DFT results

The band of the symmetric Mo-Cl stretch of Cl bonded to Mo (one mode per cell) at the reacting site before the step O-MoCl4* + AlEt3 → O-MoEtCl3* + AlEt2Cl (earlier: MoCl5 binds at O-H and loses Cl as HCl) on low-cristobalite SiO2(101) (single-silanol coverage: 4.9 nm⁻²) (cell covering 1.6 square nanometres) was studied in r2SCAN+rVV10, where its average length of the stretching bonds equals 2.255 Å and its longitudinal interatomic force constant (Cartesian IFC) of the bond equals 13.9 eV/Å².